When Gd incorporated on the Al sublattice in AlN is calculated with r²SCAN, the number of unpaired electrons outside 4f shells in charge state +1 is 1 and the number of unpaired electrons outside 4f shells in charge state 0 is 0.0.
We ran RPBE on substitutional Co in Ir (Fm-3m) and found that its m_loc(Co defect), sign relative to the total moment of the cell is 1.60 Bohr magnetons.
When CHCHCCHCH on Ni-terminated delta-Ni₂Si(100) (axes b < a < c) is calculated with r²SCAN+rVV10//rev-vdW-DF2 (remark: the same calculation in rev-vdW-DF2 missed its lab check), the formation energy (reference species: CH₄(g), H₂(g)) is 6.09 eV.
When substitutional La on the Ta site in amorphous Ta₄N₅ (mean of the per-site values) is calculated with RPBE on r²SCAN geometries (remark: not checked against measurements; a learned potential made the glass; sites were chosen for an easy hop of the host's atom), the energy barrier for hopping into an adjacent Ta vacancy is 1.06 eV.
We ran optB88-vdW//rev-vdW-DF2 on CH₃C(CH₂)OH(ads) → CH₃C(CH)OH(ads) + H(ads) on NiSi(111) with mixed Ni/Si termination (remark: not checked against measurements) and found that its reaction energy relative to isolated adsorbed species, without coadsorbate interactions is 0.01 eV.
When magnesium-doped ZrO₂, monoclinic P21/c polymorph, 3.12% cation-site substitution, 1.56% of O sites vacant as compensation (Zr₃₁MgO₆₃ SQS supercell, one configuration, matched to the polar phase's (001) plane at -2% biaxial strain, own lowest-energy orientation) is calculated with r²SCAN+rVV10, the average Born effective charge of Mg is 2.27 e, the average Born effective charge of Zr is 5.27 e and the average Born effective charge of O is -2.63 e.
We ran r²SCAN+rVV10 on the reaction Si-Si + H2 → Si-H + H-Si of one molecule with one Si-Si bond in Si₄₀C₄₄H₆₀ model of a-SiC:H at 42 at% H (one site selected for a low-lying transition state, d(Si–Si) = 2.4 Å, attacked Si with 3 C and 1 Si neighbors, leaving Si with 3 C and 1 Si, ∠ at the latter = 96°, 101° and 118° from this bond) (remark: the glass is a bond-switching model) and found that its zero-point shift in the energy of the molecular precursor state at the bond (free gas and empty glass as reference) is 0.04 eV and its ZPE(products) − ZPE(free reactant molecule) − ZPE(empty glass) is 0.23 eV.
When atomic O adsorbed on Al-terminated θ-CuAl2(001) precovered with 13.7 O per nm² (simulation cell of 1.46 nm² in the surface plane) is calculated with rev-vdW-DF2 (remark: the surface itself rearranges; the layer rearranges into a higher form than its reference, and a lower one may exist; the layer has a lower arrangement that the search missed; may include a further rebuilding of the surface), the shortest interfacial O–Al bond, adsorbate O to surface Al is 1.86 Å.
We ran HSE06-D3//r²SCAN+rVV10 on NMe3 adsorbed on amorphous SiO2 with 4.1 OH per nm² (not dissociated, surface concentration 0.69E14 cm-2) (remark: the same calculation in r2SCAN+rVV10 missed its lab check; one small patch, and a learned potential made the glass; the surface is metastable, as it has a lower form; at best metastable, as a reacted form is lower in r2SCAN+rVV10) and found that its energy of adsorption, negative when adsorption is favorable is -0.98 eV.
When a freestanding 0.79-nm-thick (0001)-oriented thin film of Co (P6₃/mmc) (4-monolayer film, J ∥ [11-20], 300 K) is calculated with GGA-PBEsol (remark: not checked against measurements; a lower magnetic state may have been missed), the ballistic conductance per unit width at E − E_F = -0.2 eV is 11.8 G₀/nm, the ballistic conductance per unit width at E − E_F = -0.1 eV is 11.8 G₀/nm, the ballistic conductance per unit width at E − E_F = +0.1 eV is 13.7 G₀/nm and the ballistic conductance per unit width at E − E_F = +0.2 eV is 15.0 G₀/nm.
When the aqueous cleavage of the Si-O bond of Si(OSiH3)(OH)2-OSiH3 (a cluster model of SiO2) by two HF (3 further explicit waters, etchant at 1 mol/L, its parts already together, associative path) is calculated with PBE0-D3(BJ)/SMD//B3LYP-D4 (remark: this method missed its lab check), the G_rel of the reactant complex (RC) at 25 °C, with the infinitely separated reactants set to zero is 25.3 kJ/mol, the G(TS1) − G(separated reactants) for Si–F bond formation with H transfer at 25 °C is 65.6 kJ/mol, the ΔG of the first intermediate (adduct) vs. separated reactants at 25 °C is 44.7 kJ/mol, the relative free energy at 25 °C of the adduct formed as the second intermediate, with the sum of the isolated reactants set to zero is 45.4 kJ/mol, the ΔG(separated reactants → Si-O cleavage TS3) at 25 °C is 48.8 kJ/mol and the Gibbs free energy of the product complex relative to the separated reactants at 25 °C is 15.7 kJ/mol.
We ran HISS on the B-vacancy pair (B_Ga–v_Ga) in GaN (total spin moment of 1 μB in the -2 charge state and 0 μB in the -3 charge state) and found that its configuration-coordinate difference ΔQ between the q = -2 and q = -3 equilibrium geometries is 1.61 amu^½ Å and its ΔR_max between charge states -2 and -3 is 0.12 Å.